the (110) KTlCl$_{2}$ surface [Fm-3m] (8.0 Å thick film) was studied in DFT-PBEsol, where its calculated min. direct gap equals 3.206 eV.
Within hybrid DFT (HSE06), the (11-20) Pb$_{2}$CdSn$_{2}$S$_{5}$ surface [R-3m] (4.1 Å thick film) is found to have a calculated min. direct gap of 2.364 eV.